Computed values

According to r2SCAN, UFe₅Si₃ (uranium iron silicide) (P4/mmm) has a cohesive energy of 5.06 eV/atom.